When CdPbSSe (R3m) (-2% equibiaxial strain in (10$\bar{1}$0)) is calculated with PET-OMAD-S (machine-learned potential), the average volume per atom is 23.4 Å^3/atom.
When Cd$_{3}$SSe$_{2}$ (P$\bar{3}$m1) is calculated with PBE, the volumetric mass density is 6.430 g/cc, the average nearest-neighbor distance ⟨d$_{NN}$⟩ is 2.819 Å, the a is 4.000 Å, the c-axis lattice parameter is 9.827 Å and the mean distance between the cadmium site and the 6 closest atoms is 2.832 Å.
When Cd4SSe2Te (Cm) (-2% uniaxial strain along [010]) is calculated with PBE, the d$_{max}$ from Se to its first coordination shell is 2.700 Å and the ⟨ε$_{⊥}$⟩ is 0.671 %.
We ran LDA on KLaSn$_{2}$O$_{6}$ (P4/mmm) and found that its electron effective mass m* is 0.18 m_e.
We ran PET-OMat-S (machine-learned potential) on MnFeCo4Ni2 (P3m1) (-2% biaxial strain in the (0001) plane) and found that its average volume per atom is 10.4 Å^3/atom.
When Hf$_{5}$Nb$_{3}$N$_{8}$ (P2/m) (uniaxial strain ∥ [100]: -1%) is calculated with revPBE, the N(E) within ~0.4 eV of E$_{F}$ is 0.318 states/eV per atom.
We ran PET-OMat-S (machine-learned potential) on CdZn$_{3}$Te$_{4}$ (Cm) and found that its average volume per atom is 31.2 Å^3/atom.
We ran LDA on MnZnS$_{2}$ (Cm) and found that its average volume per atom is 18.9 Å^3/atom.
When SiCO$_{4}$ (C222$_{1}$) (uniaxial strain ∥ [001]: -2.4%) is calculated with PBE+D3, the computed minimum direct band gap is 6.540 eV.
When GeBiSbS$_{4}$ (I$\bar{4}$m2) is calculated with PBEsol, the average volume per atom is 23.1 Å^3/atom.
When CaTa$_{2}$O$_{6}$ (calcium metatantalate) (P4$_{2}$/mnm) is calculated with PBE, the enthalpy of formation is -2.97 eV per atom.
When In$_{4}$AlPSb$_{4}$ (P4mm) is calculated with PBEsol, the enthalpy of formation is 0.11 eV per atom.
We ran GFN1-xTB (tight binding) on InGa$_{3}$O$_{6}$ (Cm) (+0.5% equibiaxial strain in (010)) and found that its strain energy is 0.308 meV atom⁻¹ and its average in-plane stress (tensile positive) is 0.774 GPa.
When LuOBiS$_{2}$ (P4/nmm) is calculated with r²SCAN+D3(BJ) (remark: doubtful: the k-points may have missed a band edge, or a crossing of bands), the computed band gap E$_{g}$ is 1.01 eV.
We ran PBE on Fe$_{6}$Co$_{5}$Ni (Cmmm) (+2% equibiaxial strain in (100)) and found that its a is 5.537 Å, its unit-cell parameter b is 17.30 Å, its c-axis lattice parameter is 2.921 Å, its volumetric mass density is 8.171 g/cc, its average nearest-neighbor distance ⟨d$_{NN}$⟩ is 2.471 Å and its shortest center-to-vertex distance in the Ni coordination polyhedron is 2.486 Å.
When Cd$_{5}$Hg$_{3}$Te$_{8}$ (Pm) (ordering with Pm symmetry, 50% of pairs unlike) is calculated with r2SCAN, the enthalpy of formation is -0.42 eV per atom.
When a sheet of C (+1% uniaxial strain in its plane, at right angles to a shortest lattice vector) is calculated with LDA, the lowest optical phonon frequency at Γ (imaginary shown as negative) is 894.4 cm^-1.
We ran SevenNet-l3i5 (machine-learned potential) on Pb$_{2}$TiSnO$_{6}$ (I4mm) (under uniaxial strain of +2% in the [100] direction, other dimensions fixed) and found that its strain energy is 3.741 meV atom⁻¹ and its uniaxial stress (tension positive) is 4.398 GPa.
We ran LDA on H4NF (P63mc) (+0.5% biaxial strain in the (0001) plane) and found that its static k value is 3.8.
When ZrNbCSi (R3m) is calculated with PBE, the enthalpy of formation is -0.59 eV per atom.
When cubic boron monophosphide (+1.6% equibiaxial strain in (001)) is calculated with WC, the strain energy is 7.110 meV atom⁻¹ and the average in-plane stress (tensile positive) is 5.891 GPa.
When LiLaMo$_{2}$O$_{8}$ (I$\bar{4}$) is calculated with PBE (remark: doubtful), the harmonic average of the effective mass of holes over crystal directions is 2.263 m_e.
We ran r2SCAN on NbV$_{3}$Si$_{4}$ (Pmmm) and found that its volumetric mass density is 5.512 g/cc, its average nearest-neighbor distance ⟨d$_{NN}$⟩ is 2.520 Å, its a is 3.390 Å, its unit-cell parameter b is 3.728 Å, its c-axis lattice parameter is 8.535 Å and its mean distance between the vanadium site and the 12 closest atoms is 2.675 Å.
When a 2D form of BN (boron nitride) (biaxially strained in plane by +1.6%) is calculated with Tersoff (force field), the lowest optical phonon frequency at Γ (imaginary shown as negative) is 891.5 cm^-1.